r2SCAN+rVV10 with HSE06 band edges predicts that V_{Se} in Ba1 Se3 (P-42₁m, tetragonal) (Wyckoff site 4e at 0.19, 0.69, 0.48, growth conditions giving the lowest defect formation energy) (remark: further charges may be stable) has a midgap formation energy of 0.82 eV.
r2SCAN+rVV10 with HSE06 band edges predicts that N_{Se} in zinc-blende MgSe (at the defect's most favorable μ limit) (remark: further charges may be stable) has a midgap formation energy of 1.67 eV.
r2SCAN+rVV10 with HSE06 band edges gives V_{Ti} in Ba3 S5 Ti1 (I4/mcm, tetragonal) (at the defect's most favorable μ limit) (remark: further charges may be stable) a midgap formation energy of 1.92 eV.
r2SCAN with HSE06 band edges gives Hᵢ in Ga1 Ir2 Nb2 Sb1 (I-42d, tetragonal) (at the defect's most favorable μ limit) a midgap formation energy of 1.04 eV.
r2SCAN with HSE06 band edges gives Ag vacancy in delafossite AgScO2 (R-3m) (in equilibrium with the phases into which the crystal would decompose) a midgap formation energy of 0.71 eV.
r2SCAN with HSE06 band edges gives O_{S} in Cu1 Ga1 O1 S1 (P2₁/c, monoclinic) (at the defect's most favorable μ limit) a midgap formation energy of 1.26 eV.
r2SCAN with HSE06 band edges gives N_{S} in Cd3 O2 S1 (Cc, monoclinic) (at the defect's most favorable μ limit) (remark: further charges may be stable) a midgap formation energy of 3.08 eV.
r2SCAN with HSE06 band edges gives Sn vacancy in SrSnV2O8 (C2/c) (in the growth that favours it most) (remark: further charges may be stable) a midgap formation energy of 5.97 eV.
r2SCAN with HSE06 band edges gives Pd vacancy in MgPdPt2O6 (Cmmm) (in equilibrium with the phases into which the crystal would decompose) a midgap formation energy of 2.28 eV.
r2SCAN with HSE06 band edges predicts that Al_{Zn} in Ga1 In1 O4 Zn1 (R3m, rhombohedral) (at the defect's most favorable μ limit) (remark: further charges may be stable) has a midgap formation energy of -1.29 eV.
r2SCAN with HSE06 band edges predicts that Laᵢ in La1 O9 V3 (P2₁/m, monoclinic) (at the defect's most favorable μ limit) (remark: further charges may be stable) has a midgap formation energy of 2.43 eV.
r2SCAN with HSE06 band edges gives V_{In} in In1 S6 Sc3 (R3, rhombohedral) (at the defect's most favorable μ limit) (remark: further charges may be stable) a midgap formation energy of 1.80 eV.
r2SCAN+rVV10 with HSE06 band edges predicts that F_{Se} in Cd4 Se1 Te3 (Pmm2, orthorhombic) (at the defect's most favorable μ limit) has a midgap formation energy of 1.02 eV.
r2SCAN+rVV10 with HSE06 band edges predicts that substitutional Tm on the Cu site in copper(I) tetrathiomolybdate (P$\bar{4}$2m, tetragonal) (in the growth regime where the defect forms most readily) (remark: further charges may be stable) has a midgap formation energy of 3.16 eV.
r2SCAN with HSE06 band edges predicts that Hᵢ in O2 Zn1 (Pa-3, cubic) (chemical potentials set by the host's decomposition products) has a midgap formation energy of 0.32 eV.
r2SCAN+rVV10 with HSE06 band edges gives V_{As} in As3 Ca4 (Pbam, orthorhombic) (4f (0, 0.5, 0.12), growth limit minimizing the defect's ΔHf) a midgap formation energy of 1.25 eV.